Calculated properties

[rev-vdW-DF2] hydroxylated (101) face of α-cristobalite SiO2 with 4.9 OH nm⁻² present as single silanols, band of the Hf-Cl stretch of Cl bonded to Hf (mixed with the bend of OH bonded to C and Hf; one mode per cell) at the reacting site after the step O-HfCl3* + glycol → O-HfCl2(OCH2CH2OH)* + HCl (earlier: HfCl4 binds at O-H and loses Cl as HCl), 1.6 nm² cell (remark: such values missed their lab check in r2SCAN+rVV10; the product may have lower forms; less sure, as it couples to atoms that were held): harmonic wavenumber = 348 cm-1
[HSE06 on r²SCAN geometries] GaN [#186], Cu_Ga at an a-type edge threading dislocation, Burgers vector 1/3⟨11-20⟩, line along [0001], glide plane (1-100), core structure: 8 ring, one defect per 10.4 Å of line (remark: the same calculation in r2SCAN missed its lab check in Si; the clean core has a lower form, which was corrected for): binding energy to the dislocation (positive if they attract, charge -1) = 1.50 eV, binding energy to the dislocation (positive if they attract, charge 0) = 1.79 eV, binding energy to the dislocation (positive if they attract, charge -2) = 1.91 eV
[PBEsol on r²SCAN geometries] Li on W's site in amorphous W4N, mean over sites (remark: not checked against measurements; a learned potential made the glass): substitution energy (against bulk Li and bulk W) = 0.73 eV
[HSE06 ΔSCF on r²SCAN+rVV10 geometries] clean m-HfO2(-111), S atom (bonded to H and C, and to Hf of the surface; donating an H bond to O) of intact adsorbed MeSH, coverage 0.76 per nm² (remark: not checked against measurements; at best metastable, as a reacted form is lower): core-level S 2p3/2 binding-energy shift (relative to S bonded to H and C in gaseous MeSH) = -0.75 eV